reaction HCOOH* → HCO* + OH* on Ru(0001) precovered with 1.3 dmpd per nm², 1.59 nm² cell, dmpd: 2,4-dimethylpentadienyl / harmonic transition-state theory on r2SCAN+rVV10//rev-vdW-DF2 (remark: the same calculation in rev-vdW-DF2 missed its lab check on clean surfaces' barriers; any barrier to entering the layer is left out) / log10(sr) at 300 °C, with sr the reactive sticking coefficient without blocking by the layer: 0.0
reaction Rh(EtCp)(chd)* → Rh(cyclo[CH2CHCHCHCHCH])(EtCp)* + H* on Rh(111) precovered with 1.3 (EtCp) per nm², 1.57 nm² cell, chd: 1,3-cyclohexadiene / harmonic transition-state theory on RPBE//rev-vdW-DF2 (remark: any barrier to entering the layer is left out; may be too fast, as any rise to the separated fragments isn't counted) / log10(sr) at 300 °C, with sr the reactive sticking coefficient without blocking by the layer: -18.3